Simulation summary

When a Zn atom (bonded to 4 O at 1.89 to 2.00 Å) in amorphous Ga-Zn oxide (Ga:Zn = 2:1) (defect-free, quenched sample 8) is calculated with HSE06 on r2SCAN geometries (remark: such values missed their lab check; a learned potential made the glass; the sign means little, as η is near 1), the C_Q(⁶⁷Zn) is 20.7 MHz.

We ran DFT (r2SCAN) on a Zn atom (bonded to 4 O; 3.28 Å from the defect) at interstitial H (charge -1; as a hydroxyl; nearest metals Zn at 2.3 Å, Zn at 2.5 Å, In at 2.8 Å, Zn at 3.3 Å and In at 3.3 Å) in amorphous indium zinc oxide with an atomic In:Zn ratio of 1:1 (remark: such values missed their lab check; a learned potential made the glass; it may ionize in a larger cell; metals trap two of the electrons, and in HSE06 such forms are almost never as stable as charge +1) and found that its C_Q(⁶⁷Zn) is 32.9 MHz and its quadrupolar asymmetry is 0.59.

We ran DFT (r2SCAN) on a Zn atom (bonded to 4 O; 3.87 Å from the defect) at an O vacancy holding one H (charge -1; as H on metal; the missing O was bonded to 5 Zn; nearest metals Zn at 2.0 Å, Zn at 2.0 Å, Zn at 2.2 Å, Zn at 2.4 Å and Zn at 2.5 Å) in amorphous gallium zinc oxide with an atomic Ga:Zn ratio of 1:5 (remark: such values missed their lab check; a learned potential made the glass; it may ionize in a larger cell; metals trap two of the electrons, and in HSE06 such forms are almost never as stable as charge +1) and found that its C_Q(⁶⁷Zn) is -11.9 MHz and its quadrupolar asymmetry is 0.53.

We ran HSE06 on r2SCAN geometries on a Zn atom (with a share of the trapped electrons; neighbours O at 1.92, 2.05 and 2.29 Å; nearest metal Ga at 2.33 Å; 4.18 Å from the defect) at interstitial H (charge -1; as a hydroxyl; nearest metals Zn at 2.4 Å, Zn at 2.4 Å, Zn at 2.5 Å, Zn at 2.6 Å and Ga at 2.7 Å) in amorphous gallium zinc oxide with an atomic Ga:Zn ratio of 1:1 (remark: such values missed their lab check; a learned potential made the glass; metals trap two of the electrons; includes a lasting rearrangement of the glass) and found that its C_Q(⁶⁷Zn) is -30.9 MHz and its quadrupolar asymmetry is 0.76.

When a Zn atom (bonded to 3 O; to 4 O without the defect; 1.67 Å from the defect) at an O vacancy holding one H (charge -1; as H on metal; the missing O was bonded to 2 In and 2 Zn; nearest metals Zn at 1.7 Å, In at 1.8 Å, Zn at 2.0 Å, In at 2.4 Å and In at 3.5 Å) in a-InGaZnO (In:Ga:Zn = 2:1:3) is calculated with HSE06 on r2SCAN geometries (remark: such values missed their lab check; a learned potential made the glass; it may ionize in a larger cell; metals trap two of the electrons, and in HSE06 such forms are almost never as stable as charge +1), the C_Q(⁶⁷Zn) is -13.9 MHz.

When a Zn atom (bonded to 5 O at 2.03 to 2.25 Å) in amorphous indium zinc oxide with an atomic In:Zn ratio of 1:2 (defect-free, quenched sample 4) is calculated with HSE06 on r2SCAN geometries (remark: such values missed their lab check; a learned potential made the glass), the C_Q(⁶⁷Zn) is -13.1 MHz.

We ran HSE06 on r2SCAN geometries on a Zn atom (bonded to 5 O; 2.80 Å from the defect) at an O vacancy holding two H (charge +2; as one H on metal and a hydroxyl; the missing O was bonded to 2 In and 2 Zn; nearest metals In at 1.9 Å, Zn at 2.1 Å, Zn at 2.2 Å, Ga at 3.1 Å and In at 3.2 Å) in a-InGaZnO (In:Ga:Zn = 1:1:4) (remark: such values missed their lab check; a learned potential made the glass) and found that its C_Q(⁶⁷Zn) is -32.4 MHz.

When a Zn atom (bonded to 3 O and 1 H; to 4 O without the defect; 1.75 Å from the defect) at interstitial H (charge -1; as H on metal; nearest metals Zn at 1.6 Å, Zn at 1.8 Å, Zn at 2.9 Å, In at 2.9 Å and In at 3.1 Å) in amorphous indium zinc oxide with an atomic In:Zn ratio of 2:1 is calculated with LAK on r2SCAN geometries (remark: such values missed their lab check; a learned potential made the glass; usually not the lowest form at this charge), the C_Q(⁶⁷Zn) is -13.8 MHz.

When a Zn atom (bonded to 4 O at 1.89 to 2.15 Å) in a-InGaZnO (In:Ga:Zn = 1:4:1) (defect-free, quenched sample 5) is calculated with HSE06 on r2SCAN geometries (remark: such values missed their lab check; a learned potential made the glass), the C_Q(⁶⁷Zn) is -31.2 MHz.

We ran DFT (r2SCAN) on a Zn atom (bonded to 3 O; to 4 O without the defect; 2.25 Å from the defect) at an O vacancy (charge +2; the missing O was bonded to 4 Zn; nearest metals Zn at 2.0 Å, Zn at 2.1 Å, Zn at 2.3 Å, Zn at 2.5 Å and Zn at 3.3 Å) in amorphous In-Zn oxide (In:Zn = 1:5) (remark: such values missed their lab check; a learned potential made the glass; includes a lasting rearrangement of the glass) and found that its C_Q(⁶⁷Zn) is 48.7 MHz and its quadrupolar asymmetry is 0.58.

When a Zn atom (bonded to 4 O at 1.94 to 2.01 Å) in amorphous In-Ga-Zn oxide (In:Ga:Zn = 5:1:6) (defect-free, quenched sample 7) is calculated with HSE06 on r2SCAN geometries (remark: such values missed their lab check; a learned potential made the glass), the C_Q(⁶⁷Zn) is -12.0 MHz.

We ran DFT (r2SCAN) on a Zn atom (bonded to 5 O at 2.03 to 2.15 Å) in a-InGaZnO (In:Ga:Zn = 4:1:1) (defect-free, quenched sample 7) (remark: such values missed their lab check; a learned potential made the glass) and found that its C_Q(⁶⁷Zn) is -18.3 MHz and its quadrupolar asymmetry is 0.43.

When a Zn atom (bonded to 4 O; 3.19 Å from the defect) (the higher in coupling of 2 such) at interstitial H (charge -1; as a hydroxyl; nearest metals Zn at 2.4 Å, Zn at 2.7 Å, Zn at 2.7 Å, In at 2.8 Å and In at 2.9 Å) in amorphous indium zinc oxide with an atomic In:Zn ratio of 1:3 is calculated with LAK on r2SCAN geometries (remark: such values missed their lab check; a learned potential made the glass; it may ionize in a larger cell; metals trap two of the electrons, and in HSE06 such forms are almost never as stable as charge +1; includes a lasting rearrangement of the glass), the C_Q(⁶⁷Zn) is 15.8 MHz.

We ran HSE06 on r2SCAN geometries on a Zn atom (neighbours O at 1.90, 1.92, 2.00 and 2.13 Å; nearest metal Zn at 2.78 Å; 2.34 Å from the defect) at an O vacancy (charge +2; the missing O was bonded to 1 Ga and 2 Zn; nearest metals Zn at 2.3 Å, Zn at 2.4 Å, Ga at 2.5 Å, Zn at 2.9 Å and Ga at 3.0 Å) in amorphous In-Ga-Zn oxide (In:Ga:Zn = 1:3:6) (remark: such values missed their lab check; a learned potential made the glass; the sign means little, as η is near 1) and found that its C_Q(⁶⁷Zn) is -29.5 MHz and its quadrupolar asymmetry is 0.95.

We ran LAK on r2SCAN geometries on a Zn atom (bonded to 4 O; 3.70 Å from the defect) at interstitial H (charge -1; as H on metal; nearest metals Zn at 1.6 Å, Ga at 1.9 Å, Ga at 2.7 Å, Zn at 2.7 Å and Zn at 3.6 Å) in a-InGaZnO (In:Ga:Zn = 1:3:2) (remark: such values missed their lab check; a learned potential made the glass; usually not the lowest form at this charge) and found that its C_Q(⁶⁷Zn) is -14.4 MHz.

We ran DFT (r2SCAN) on a Zn atom (bonded to 4 O; 3.71 Å from the defect) at interstitial H (charge +1; as a hydroxyl; nearest metals In at 2.6 Å, In at 2.6 Å, Ga at 2.6 Å, Ga at 2.7 Å and In at 3.0 Å) in amorphous In-Ga-Zn oxide (In:Ga:Zn = 3:2:1) (remark: such values missed their lab check; a learned potential made the glass) and found that its C_Q(⁶⁷Zn) is 17.6 MHz and its quadrupolar asymmetry is 0.33.

When a Zn atom (bonded to 4 O; 3.91 Å from the defect) at an O vacancy holding one H (charge +1; as H on metal; the missing O was bonded to 4 Zn; nearest metals Zn at 1.7 Å, Zn at 2.0 Å, Zn at 2.2 Å, Zn at 2.7 Å and Zn at 3.2 Å) in amorphous gallium zinc oxide with an atomic Ga:Zn ratio of 1:2 is calculated with HSE06 on r2SCAN geometries (remark: such values missed their lab check; a learned potential made the glass), the C_Q(⁶⁷Zn) is 25.4 MHz.

When a Zn atom (bonded to 4 O; 3.71 Å from the defect) at an O vacancy (charge 0; the missing O was bonded to 1 In and 2 Ga; nearest metals Ga at 1.6 Å, In at 1.7 Å, Ga at 2.8 Å, Ga at 3.2 Å and Ga at 3.6 Å) in amorphous In-Ga-Zn oxide (In:Ga:Zn = 2:3:1) is calculated with HSE06 on r2SCAN geometries (remark: such values missed their lab check; a learned potential made the glass; includes a lasting rearrangement of the glass), the C_Q(⁶⁷Zn) is 21.5 MHz.

When a Zn atom (bonded to 5 O; 2.87 Å from the defect) at an O vacancy with one H 4.1 Å away (charge +1; as H on metal; the missing O was bonded to 4 In; the metals nearest to the vacant site are In at 2.2 Å, In at 2.3 Å, In at 2.5 Å, In at 2.7 Å and Zn at 2.9 Å) in amorphous indium zinc oxide with an atomic In:Zn ratio of 5:1 is calculated with HSE06 on r2SCAN geometries (remark: such values missed their lab check; a learned potential made the glass; the sign means little, as η is near 1), the C_Q(⁶⁷Zn) is 25.1 MHz.

When a Zn atom (bonded to 4 O and 1 H; to 4 O without the defect; 1.70 Å from the defect) at an O vacancy holding two H (charge 0; as two H on metals; the missing O was bonded to 2 In, 1 Ga and 1 Zn; nearest metals In at 2.0 Å, In at 2.2 Å, Ga at 2.3 Å, Zn at 2.8 Å and Ga at 3.3 Å) in a-InGaZnO (In:Ga:Zn = 3:1:2) is calculated with HSE06 on r2SCAN geometries (remark: such values missed their lab check; a learned potential made the glass; includes a lasting rearrangement of the glass), the C_Q(⁶⁷Zn) is -13.6 MHz.

We ran DFT (r2SCAN) on a Zn atom (bonded to 5 O; to 4 O without the defect; 2.62 Å from the defect) at interstitial H (charge -1; as a hydroxyl; nearest metals Zn at 2.5 Å, Zn at 2.6 Å, Zn at 2.6 Å, Zn at 2.6 Å and In at 2.7 Å) in a-InGaZnO (In:Ga:Zn = 1:1:2) (remark: such values missed their lab check; a learned potential made the glass; it may ionize in a larger cell; metals trap two of the electrons, and in HSE06 such forms are almost never as stable as charge +1; includes a lasting rearrangement of the glass) and found that its C_Q(⁶⁷Zn) is 16.2 MHz and its quadrupolar asymmetry is 0.30.

We ran DFT (r2SCAN) on a Zn atom (bonded to 3 O; to 4 O without the defect; 1.46 Å from the defect) at an O vacancy (charge 0; the missing O was bonded to 1 In and 3 Zn; nearest metals Zn at 1.5 Å, In at 1.9 Å, Zn at 2.3 Å, Zn at 2.5 Å and Zn at 3.7 Å) in a-InGaZnO (In:Ga:Zn = 2:1:2) (remark: such values missed their lab check; a learned potential made the glass; the sign means little, as η is near 1) and found that its C_Q(⁶⁷Zn) is 18.2 MHz and its quadrupolar asymmetry is 0.91.

We ran HSE06 on r2SCAN geometries on a Zn atom (bonded to 4 O at 1.92 to 2.03 Å) in a-InGaZnO (In:Ga:Zn = 1:2:1) (defect-free, quenched sample 8) (remark: such values missed their lab check; a learned potential made the glass; the sign means little, as η is near 1) and found that its C_Q(⁶⁷Zn) is -17.7 MHz.